Computed values

[harmonic transition-state theory on rev-vdW-DF2] H-transfer step from adsorbed CH₃C(O)NCH to the Ru(0001) surface, CH₃C(O)NCH* → CH₃C(O)NC* + H* (remark: this method missed its lab check on barriers): log10 of the forward rate constant in s⁻¹ (200 °C) = 9.0, log10 of the forward rate constant in s⁻¹ (300 °C) = 9.8, log10 of the forward rate constant in s⁻¹ (400 °C) = 10.4, log10 of the backward rate constant in s⁻¹ (300 °C, per site at unit coverages) = 6.1
[harmonic transition-state theory on r2SCAN+rVV10//rev-vdW-DF2] the reaction MoO2Br2* → MoO2Br* + Br* on Mo(110) precovered with 3.6 Br per nm², 1.12 nm² cell (remark: the same calculation in rev-vdW-DF2 missed its lab check on clean surfaces' barriers; the layer rearranges into a higher form than its reference, and a lower one may exist; it may split as it lands; the saddle has no imaginary mode on a rigid slab; may be too fast, as any rise to the separated fragments isn't counted): log10 of the forward rate constant in s⁻¹ (200 °C) = 7.1, log10 of the forward rate constant in s⁻¹ (300 °C) = 8.0, log10 of the forward rate constant in s⁻¹ (400 °C) = 8.7